First-principles data

With r²SCAN+U, we obtain for KCuPO4 in Cmce, orthorhombic a K-site V_zz of -1.39 ×10²¹ V/m², an EFG asymmetry (K) of 0.11, an abs(C_Q) for K of 2.02 MHz, a highest pure quadrupole resonance frequency of potassium of 1.01 MHz, a Cu-site V_zz of -8.31 ×10²¹ V/m² and an EFG asymmetry (Cu) of 0.39. Calculations on K7SrLu2B15O30 in R32, rhombohedral with r2SCAN yield a Sr-site V_zz of -13.1 ×10²¹ V/m², an EFG asymmetry (Sr) of 0.00, an abs(C_Q) for Sr of 96.6 MHz, a highest pure quadrupole resonance frequency of strontium of 16.1 MHz, a Lu-site V_zz of -7.20 ×10²¹ V/m² and an EFG asymmetry (Lu) of 0.00. With r²SCAN+rVV10, we obtain for ZrOSCl6 in P21/c, monoclinic a Zr-site V_zz of 2.76 ×10²¹ V/m², an EFG asymmetry (Zr) of 0.21, an abs(C_Q) for Zr of 11.7 MHz, a highest pure quadrupole resonance frequency of zirconium of 3.49 MHz, an O-site V_zz of 12.6 ×10²¹ V/m² and an EFG asymmetry (O) of 0.16. With r²SCAN+rVV10, we obtain for C4H7NO2S in P212121, orthorhombic a N-site V_zz of 3.56 ×10²¹ V/m², an EFG asymmetry (N) of 0.98, an abs(C_Q) for N of 1.76 MHz, a highest pure quadrupole resonance frequency of nitrogen of 1.75 MHz, a S-site V_zz of -26.9 ×10²¹ V/m² and an EFG asymmetry (S) of 0.59. Calculations on La3Co2Sn4 in C2/m, monoclinic with r2SCAN yield a Co-site V_zz of 3.03 ×10²¹ V/m², an EFG asymmetry (Co) of 0.55, an abs(C_Q) for Co of 30.8 MHz and a highest pure quadrupole resonance frequency of cobalt of 6.39 MHz. Calculations on TlErTe2 in R-3m, rhombohedral with r²SCAN+rVV10 yield a Tl-site V_zz of -3.55 ×10²¹ V/m², an EFG asymmetry (Tl) of 0.00, a Te-site V_zz of 3.56 ×10²¹ V/m² and an EFG asymmetry (Te) of 0.00. Calculations on Al(HPO4)(H2PO4)·4H2O in P21, monoclinic with r²SCAN+rVV10 yield an Al-site V_zz of 0.58 ×10²¹ V/m², an EFG asymmetry (Al) of 0.44, an abs(C_Q) for Al of 2.06 MHz and a highest pure quadrupole resonance frequency of aluminum of 0.596 MHz. With r²SCAN+rVV10, we obtain for HgC4N3H5Cl2 in P21/m a Cl-site V_zz of 11.8 ×10²¹ V/m², an EFG asymmetry (Cl) of 0.58, an abs(C_Q) for Cl of 23.3 MHz and a highest pure quadrupole resonance frequency of chlorine of 12.3 MHz. Calculations on CaEu2TaO6 in P21/c with r2SCAN yield a Ca-site V_zz of -1.13 ×10²¹ V/m², an EFG asymmetry (Ca) of 0.51, an abs(C_Q) for Ca of 1.12 MHz, a highest pure quadrupole resonance frequency of calcium of 0.233 MHz, a Ta-site V_zz of -6.23 ×10²¹ V/m² and an EFG asymmetry (Ta) of 0.93. Calculations on SrRu2GeN in Cmcm, orthorhombic with r2SCAN yield a Sr-site V_zz of 1.80 ×10²¹ V/m², an EFG asymmetry (Sr) of 0.43, an abs(C_Q) for Sr of 13.3 MHz, a highest pure quadrupole resonance frequency of strontium of 2.18 MHz, a Ru-site V_zz of 8.73 ×10²¹ V/m² and an EFG asymmetry (Ru) of 0.87. With r²SCAN+rVV10, we obtain for Cs2Pa2USe6 in C2/m, monoclinic a Cs-site V_zz of -10.8 ×10²¹ V/m², an EFG asymmetry (Cs) of 0.01, an abs(C_Q) for Cs of 0.894 MHz and a highest pure quadrupole resonance frequency of cesium of 0.192 MHz. Calculations on Sr2Ru2Ge2C in C2/m, monoclinic with r2SCAN yield a C-site V_zz of -3.52 ×10²¹ V/m² and an EFG asymmetry (C) of 0.31. With r2SCAN, we obtain for Hf3ZrCN3 in Pm-3m, cubic a N-site V_zz of -0.30 ×10²¹ V/m², an EFG asymmetry (N) of 0.00, an abs(C_Q) for N of 0.148 MHz and a highest pure quadrupole resonance frequency of nitrogen of 0.111 MHz. Calculations on Y5Ge2Sb2 in Cmce with r²SCAN+rVV10 yield a Ge-site V_zz of 4.93 ×10²¹ V/m², an EFG asymmetry (Ge) of 0.01, an abs(C_Q) for Ge of 23.4 MHz, a highest pure quadrupole resonance frequency of germanium of 3.90 MHz, a Sb-site V_zz of -4.11 ×10²¹ V/m² and an EFG asymmetry (Sb) of 0.64. Calculations on tetragonal Sr2MgMoO6 with r2SCAN yield a Sr-site V_zz of -3.40 ×10²¹ V/m², an EFG asymmetry (Sr) of 0.00, an abs(C_Q) for Sr of 25.1 MHz, a highest pure quadrupole resonance frequency of strontium of 4.18 MHz, a Mg-site V_zz of 0.094 ×10²¹ V/m² and an EFG asymmetry (Mg) of 0.00. Calculations on CaPtRhO6 in P-31c, trigonal with r2SCAN yield a Ca-site V_zz of -0.70 ×10²¹ V/m², an EFG asymmetry (Ca) of 0.00, an abs(C_Q) for Ca of 0.691 MHz, a highest pure quadrupole resonance frequency of calcium of 0.148 MHz, a Rh-site V_zz of 2.52 ×10²¹ V/m² and an EFG asymmetry (Rh) of 0.00. With r2SCAN, we obtain for antipovite (Cu5O2(PO4)2) a P-site V_zz of -2.42 ×10²¹ V/m² and an EFG asymmetry (P) of 0.95. Calculations on MgPd4Zn2Ge in P4/mmm with r2SCAN yield a Mg-site V_zz of -0.12 ×10²¹ V/m², an EFG asymmetry (Mg) of 0.00, an abs(C_Q) for Mg of 0.578 MHz, a highest pure quadrupole resonance frequency of magnesium of 0.173 MHz, a Pd-site V_zz of 0.65 ×10²¹ V/m² and an EFG asymmetry (Pd) of 0.38. With r²SCAN+rVV10, we obtain for C6H5O3N in P21/m, monoclinic a N-site V_zz of 4.37 ×10²¹ V/m², an EFG asymmetry (N) of 0.28, an abs(C_Q) for N of 2.16 MHz and a highest pure quadrupole resonance frequency of nitrogen of 1.77 MHz. Calculations on CaCuMnSe3 in P21/m with r2SCAN yield a Ca-site V_zz of 0.85 ×10²¹ V/m², an EFG asymmetry (Ca) of 0.68, an abs(C_Q) for Ca of 0.838 MHz, a highest pure quadrupole resonance frequency of calcium of 0.171 MHz, a Cu-site V_zz of -1.34 ×10²¹ V/m² and an EFG asymmetry (Cu) of 0.83. With r2SCAN, we obtain for Cu2Sn in Fd-3m, cubic a Cu-site V_zz of -6.03 ×10²¹ V/m², an EFG asymmetry (Cu) of 0.00, an abs(C_Q) for Cu of 32.1 MHz, a highest pure quadrupole resonance frequency of copper of 16.0 MHz and a Sn-site V_zz of 0.00 ×10²¹ V/m². With r2SCAN, we obtain for Sc2RhAg in P4/mmm, tetragonal a Sc-site V_zz of -0.41 ×10²¹ V/m², an EFG asymmetry (Sc) of 0.00, an abs(C_Q) for Sc of 2.18 MHz, a highest pure quadrupole resonance frequency of scandium of 0.467 MHz, a Rh-site V_zz of -0.06 ×10²¹ V/m² and an EFG asymmetry (Rh) of 0.00. Calculations on Mg2Cu3Au4 in C2/m with r2SCAN yield a Mg-site V_zz of 0.64 ×10²¹ V/m², an EFG asymmetry (Mg) of 0.15, an abs(C_Q) for Mg of 3.08 MHz and a highest pure quadrupole resonance frequency of magnesium of 0.921 MHz. With r²SCAN+rVV10, we obtain for C3H6KNO5 in P21/c, monoclinic a K-site V_zz of 1.21 ×10²¹ V/m², an EFG asymmetry (K) of 0.66, an abs(C_Q) for K of 1.77 MHz, a highest pure quadrupole resonance frequency of potassium of 0.945 MHz, a N-site V_zz of -11.3 ×10²¹ V/m² and an EFG asymmetry (N) of 0.93.